At the r²SCAN level, orthorhombic MgSiP2 (Pna21, orthorhombic) shows a n (E ∥ a) of 2.789, a nb of 2.734 and a refractive index for polarisation parallel to the c-axis of 2.792.
At the r2SCAN and r2SCAN+rVV10 level, rhombohedral TaAg3Se3S (R3m, rhombohedral) shows a n (E ⊥ c) of 2.237 and a refractive index for polarisation parallel to the c-axis of 2.265.
At the r²SCAN level, monoclinic MgI2O6 (P21, monoclinic) shows a nb of 1.789, a n for E ∥ (θ = 69° from z, φ = 180° from x) of 1.883 and a n for E ∥ (θ = 21° from z, φ = 0° from x) of 1.897.
According to r²SCAN, triclinic FeGe4P4 (P1, triclinic) has a n for E ∥ (θ = 44° from z, φ = −34° from x) of 3.952, a n for E ∥ (θ = 79° from z, φ = 68° from x) of 4.045 and a n for E ∥ (θ = 48° from z, φ = 167° from x) of 4.188.
At the r²SCAN level, 24R-SiC (R3m) shows a n (E ⊥ c) of 2.557 and a refractive index for polarisation parallel to the c-axis of 2.587. Experimentally, SiC (6H, P63mc) has a refractive index of 2.65 (at 620 nm, in the basal plane, 293 K) and a refractive index of 2.68 (at 620 nm, along c, 293 K).
According to r²SCAN, monoclinic ZnN6 (C2, monoclinic) has a n for E ∥ (θ = 88° from z, φ = 0° from x) of 1.514, a nb of 1.668 and a n for E ∥ (θ = 2° from z, φ = 180° from x) of 1.923.
According to r²SCAN, hexagonal Sr7H12Cl2 (P-6, hexagonal) has a n (E ⊥ c) of 1.910 and a refractive index for polarisation parallel to the c-axis of 1.887.
At the r2SCAN and r2SCAN+rVV10 level, hexagonal SrNaAs (P-62m, hexagonal) shows a n (E ⊥ c) of 2.701 and a refractive index for polarisation parallel to the c-axis of 2.693.